First-principles data

diamond cubic Si, defect pair of the Co interstitial and Al at a substitutional site, charge 0, spin 1, about C3v symmetry, nucleus: Si with 4 Si at 2.34 to 2.39 Å and 1 Co at 2.47 Å, 2.47 Å from the atom with the most spin, mean of 3 alike
functional: PBEsol on HSE06 geometries
remark: the isotropic part lacks core polarization
²⁹Si isotropic hf coupling (Axx + Ayy + Azz)/3: -1.87 MHz
anisotropic part b of the silicon-29 hyperfine interaction (where A∥ = a + 2b): 1.14 MHz